{"compound": "one arsenic atom incorporated on the silicon sublattice of CoSi2 at 3.8 Å below the Co/Si-terminated (110) face", "method": "rev-vdW-DF2", "height of As relative to the top atomic plane of the clean surface [angstrom]": -3.80, "distance of As from the ideal lattice position [angstrom]": 0.01, "shortest d(As–Co) [angstrom]": 2.29, "shortest d(As–Si) [angstrom]": 2.72, "Bader charge of the arsenic atom [e]": -0.10, "maximum host-atom displacement [angstrom]": 0.09}